Simulation summary

Formula; Space group; System; Method; Calculated largest gap near EF [eV]; Calculated HOMO-LUMO gap [eV]
Ge2 O8 Ti1 Zr1; Cm, #8; neutral Ti on the Ge site (Ti(Ge)) (5-fold site), simulation box of 36 atoms; HSE06; 4.691; 4.691
Cs4Ti3S14; C2/c; Sc substituting for Ti (8-fold site), 1 in 6; TASK; 1.794; 0.000